At the r2SCAN+rVV10 level, the reaction Zn(CH3)* + F* + Al(CH3)3(g) → Zn(CH3)2* + AlF(CH3)2(g) at a top Zn atom (originally bonded to 5 F) on ZnF2(101) surface (1.32 nm² surface cell) (remark: not checked against measurements; a state may be metastable) shows a reaction energy ΔE for taking up the ligand of 0.05 eV.
At the r2SCAN on HSE06 geometries level, Ir on Ga's site in wurtzite GaN (space group P63mc) (charge -1, spin 3/2, about C3v symmetry, nucleus: Ga with 4 N at 1.95 Å, 5.25 Å from the atom with the most spin) shows a ⁶⁹Ga nuclear quadrupole coupling eQV_zz/h of -0.59 MHz and a net spin within the atom's Voronoi cell of 0.003 electrons.
According to ωB97M-V/SMD//B3LYP-D4, Ge–O bond cleavage in Ge(OH)3-OSiH3 (a cluster model of SiGe oxide) by HF in aqueous solution (associative pathway, 6 additional explicit waters, etchant concentration 1 mol/L) (remark: this method missed its lab check) has an electronic complexation energy (reactant complex minus separated reactants) of -55.5 kJ mol⁻¹, an electronic energy of transition state 1 (germanium–fluorine bond formation) referenced to the infinitely separated reactants of -42.8 kJ mol⁻¹, a ΔE_elec of the first intermediate (adduct) vs. separated reactants of -70.0 kJ mol⁻¹, an electronic energy ΔE of the second TS (transfer of 2 H) measured from the separated reactants of -49.6 kJ mol⁻¹, an E_elec rel. to isolated reactants (2nd intermediate, adduct) of -57.9 kJ mol⁻¹ and an electronic energy of the third transition state (Ge–O bond breaking) with respect to the separated reactants of -47.8 kJ mol⁻¹.
According to r2SCAN on HSE06 geometries, the nitrogen-titanium pair (N_O–Ti_Hf) in ferroelectric orthorhombic HfO2 (charge 0, spin 1/2, on the O site with 3 Hf at a mean 2.10 Å, about C1 symmetry, nucleus: Ti with 1 N at 1.94 Å and 6 O at 2.03 to 2.28 Å, part of the defect, 1.94 Å from the atom with the most spin) (remark: not checked against measurements; this charge is never the stable one; the electron may be partly the host's own; the sign means little, as η is near 1) has a ⁴⁷Ti QCC of 31.3 MHz.
At the r2SCAN+rVV10 level, sphalerite-type Zn0.67Mg0.33O with S on 2.08% of the anion positions (unstressed, disorder represented by a single Zn32Mg16O47S quasirandom cell) shows an effective coordination number of sulfur of 4.0 and a d_mean(S), bond length of 2.249 Å.
According to r2SCAN+rVV10 on rescaled r2SCAN geometries, C bound to the Si vacancy in NiSi (space group #62) (remark: not checked against measurements) has a log₁₀(N_vac/N_host) for a trapped C fraction of 0.5 at T = 100 °C of -22.7, a log₁₀(N_vac/N_host) for a trapped C fraction of 0.5 at T = 400 °C of -12.8 and a log₁₀(N_vac/N_host) for a trapped C fraction of 0.5 at T = 800 °C of -8.2.
According to ωB97X-D3(BJ), the transition state of the gas-phase protolysis SnClF3 + HF → SnF4 + HCl (singlet path) has a r_H–Cl (forming bond) of 1.48 Å and a H–Cl Mayer bond order (forming bond) of 0.58.
At the DFT-HSE06 level, the nickel interstitial (Ni_i) in Cu2O (space group #224) (lowest-energy state along the hop path) (remark: a rival form or path lies close; the supercell may bias an open shell's anisotropy; not checked against measurements) shows a lowest principal value of the force dipole tensor at defect charge q = +1, Fermi level at the top of the valence band (positive when it dilates the crystal) of 7.8 eV, a P_2 (principal elastic dipole components ordered P_1 ≤ P_2 ≤ P_3, positive = expansive), q = +1, E_F = E_VBM of 8.1 eV and a most positive principal value of the elastic dipole tensor for charge state +1, Fermi level pinned at the VBM (positive for an expansive defect) of 8.3 eV.
According to RPBE, an O vacancy near the interface of SiO2 on the ±c polar faces of 4H-SiC (5.2 Å into the amorphous SiO2 from interface 1, the Si face, (0001), of 4H-SiC against SiO2, total charge 0, reaction: Si-Si + a free H atom → Si• + H-Si, or a bridge of H) (remark: one path at one site in one model; more than one step, with one saddle converged; not checked against measurements) has an energy of the transition state relative to the final state of 1.49 eV.
At the HSE06 at r2SCAN's lattice level, the aluminum-nitrogen pair (Al_La–N_O) in hexagonal La2O3 (charge -1, at a 4-fold site of O, C1 but nearly Cs symmetry, local vibrational mode: the 2nd highest of 4, mainly a stretch of O-Al) (remark: its lab check passed, but had no case like this) shows a harm. freq. of 630 cm-1.
At the r2SCAN+rVV10//rev-vdW-DF2 level, the dissociation of adsorbed MoOCl into adsorbed MoCl and O on Mo/Si-terminated tetragonal MoSi2(110) (remark: this method puts whole depositions too far uphill) shows a reaction energy E_rxn, non-interacting separate adsorbates of 0.81 eV.
According to optB88-vdW on rev-vdW-DF2 geometries, an ordered monolayer of the thiol C2H6S (R-SH → RS* + ½ H2, R = ethyl) on pristine (111) facet of Rh (packing density 4.6 molecules/nm², 2 per supercell) (remark: not checked against measurements; noisy by about 0.05 eV) has a bare-substrate work function of 5.47 eV.
According to optB88-vdW//rev-vdW-DF2, the reaction Ru(Me-amd)(CO)2* → Ru(CO)2* + Me-amd* on Al/Ru-terminated RuAl(110) (Me-amd: N,N'-dimethylacetamidinate) (remark: the same calculation in rev-vdW-DF2 missed its lab check; only an estimate, as no saddle converged) has an activation energy from the adsorbed reactant of 0.71 eV.
At the r2SCAN+rVV10 with PBEsol's Born charges and ε∞ level, 16-formula-unit rock-salt MgO supercell with 2 Ga_Mg and 2 Li_Mg (minimum-energy arrangement found, unstressed, SG P4/mmm, axes of the pseudocubic cell labeled a ≤ b ≤ c, single domain, T = 0 K, fixed strain) (remark: not checked against measurements; r2SCAN+rVV10 misses the rise in permittivity seen in real (Be,Mg)O films) shows a dielectric constant along a between fields of ±1 MV/cm of 12.8, a P_a(1 MV/cm) − P_a(0) of 1.05 μC cm⁻² and an ESD at 1 MV/cm along a of 0.52 J/cm³.
At the binary-encounter-Bethe (BEB) theory on G0W0 levels//ωB97X-D3(BJ) level, gaseous Ti(SiH3)4 (name: tetrakis(silyl)titanium) (remark: not checked against measurements) shows a total ionization cross section at an incident electron energy of 10 eV of 0.404 Å², a total ionization cross section at an incident electron energy of 12 eV of 1.60 Å², a total ionization cross section at an incident electron energy of 15 eV of 5.51 Å², a total ionization cross section at an incident electron energy of 20 eV of 11.8 Å², a total ionization cross section at an incident electron energy of 30 eV of 19.4 Å² and a total ionization cross section at an incident electron energy of 50 eV of 23.6 Å².
According to transition-state theory on RPBE//r2SCAN+rVV10, the reaction OH* + H2S → SH* + H2O (surface group's replacement) on hydroxylated rutile SnO2(110) with 4.7 terminal OH and 4.7 bridging OH per nm² (1.29 nm² surface cell) (remark: not checked against measurements; sensitive to the slab's thickness) has a decadic logarithm of the rate per available site in 1/s, from the gas phase over the barrier, at 1 Torr and 100 °C of -17.8, a decadic logarithm of the rate per available site in 1/s, from the gas phase over the barrier, at 1 Torr and 200 °C of -13.7, a decadic logarithm of the rate per available site in 1/s, from the gas phase over the barrier, at 1 Torr and 300 °C of -10.9 and a decadic logarithm of the rate per available site in 1/s, from the gas phase over the barrier, at 1 Torr and 400 °C of -9.0.
At the DFT-r2SCAN level, Be/Zr co-substituted wurtzite AlN with cation-site fractions of 12.5% Be and 12.5% Zr (zero external stress, single Al36Be6Zr6N48 SQS cell, concerted ferroelectric switching via layered hexagonal geometry) (remark: the same calculation in r2SCAN+rVV10 missed its lab check; real films switch at far lower fields) shows an intrinsic coercive field from max. dE/dP along the path, forward switching of 21.7 MV/cm and an intrinsic coercive field from max. dE/dP along the path, backward switching of 22.2 MV/cm.
At the rev-vdW-DF2 level, the reaction Ru(CH2CHCH2)2(cod)* → Ru(CH2CHCH2)(cod)* + CH2CHCH2* on Ru(0001) precovered with 7.5 CO per nm² (1.59 nm² cell, cod: 1,5-cyclooctadiene) (remark: the barrier may be too high, as the path starts above the reactants' lowest state; the saddle has no imaginary mode on a rigid slab; a lower path may have been missed; the saddle is mainly another motion than the bond's breaking) shows a stretched Ru-C bond length in the TS geometry (bond breaking) of 2.63 Å, a Bader charge on the adsorbate in the transition state (net) of 0.40 e and an E_ZPE(TS) − E_ZPE(IS) of -0.03 eV.
At the DFT-PBEsol level, O diffusion along the Σ5 (210)[001] symmetric tilt grain boundary in fcc Au (remark: the same calculation in r2SCAN missed its lab check) shows a segregation energy relative to the most stable site in bulk Au (negative = favourable) of -0.69 eV.
At the LAK on r2SCAN geometries level, an O atom (bonded to 3 In and 1 Zn; 3.19 Å from the defect) at an O vacancy (charge 0; the missing O was bonded to 3 In and 1 Zn; nearest metals In at 2.0 Å, In at 2.1 Å, In at 2.5 Å, Zn at 2.8 Å and In at 3.0 Å) in amorphous In-Zn-O with In:Zn = 2:1 (remark: such values missed their lab check; a learned potential made the glass; it may ionize in a larger cell) shows a ¹⁷O NMR quadrupolar coupling parameter C_Q of 1.68 MHz.
At the DFT-r2SCAN level, an Cu atom replacing Si at the coincident-lattice interface between tetragonal MoSi2(110) and the (0001) face of Ti (one solute atom per 0.71 nm², with Ti strained 2.8% and 2.5% to fit a 4:9 surface-cell match at 0.1° rotation) (remark: this method missed its lab check; an idealized interface, with no sites tried inside the Ti; a lower structure may exist; a lower, rearranged form isn't counted; the conductor would break within itself first) shows a free-surface minus interface segregation energy per solute atom (Rice-Wang, negative = embrittling), with the solute on the MoSi2 fracture surface of -0.96 eV and a change in work of separation per unit area, solute on the MoSi2 fracture surface of -0.22 J/m^2.
At the r2SCAN+rVV10 level, Mg/W co-substituted wurtzite GaN with cation-site fractions of 25% Mg and 8.33% W (zero external stress, single Ga32Mg12W4N48 SQS cell, concerted ferroelectric switching via layered hexagonal geometry) shows a mean anion displacement between the two polarization states, relative to the cations of 1.258 Å and a path-averaged effective charge of an anion of -3.00 e.
At the r2SCAN+rVV10 level, a CuInP2S6-type monolayer of AgGaP2Se6 (relaxed from a polar start) (remark: not checked against measurements; it has no polar well) shows a vertical distance between the topmost and bottommost atoms of 3.43 Å and an electrostatic potential step ΔV (upper minus lower vacuum) of 0.000 V.
According to r2SCAN+rVV10, one Ar atom in amorphous La2Si2O7 (at one cell's lowest site, centred 2.51 Å from the nearest atom of the undisturbed glass, closest contact Ar to O 2.65 Å, at rest) (remark: a learned potential made the glass) has a highest harmonic frequency of the guest (host atoms fixed) of 210 cm-1, a 2nd largest harmonic wavenumber of the guest species with the host immobilized of 180 cm-1 and a 3rd highest harmonic normal-mode frequency of the gas species with the glass network fixed of 140 cm-1.